| formula | case | theory | remark | mean length of its Si–O bonds with the surface prior to the kick [Å] | r(Si–O) within the group, before the kick [Å] | r(Si–F) within the group, before the kick [Å] | r(O–H) within the group, before the kick [Å] | net Bader (AIM) charge on the group in the pre-recoil state [e] | net Bader charge of the kicked silicon atom prior to recoil [e] |
|---|---|---|---|---|---|---|---|---|---|
| reconstructed amorphous SiO₂ with free OH, plus 0.7 HF per nm² | recoil ejection of SiF(OH) from the surface, outward momentum normal to the surface imparted to the entire SiF(OH) moiety, attached via 2 Si–O bonds with its Si lying 1.39 Å beneath the topmost atom, 1.45 nm² simulation cell, 0 K | r²SCAN | a learned potential made the glass | 1.62 | 1.60 | 1.58 | 0.97 | 1.61 | 3.24 |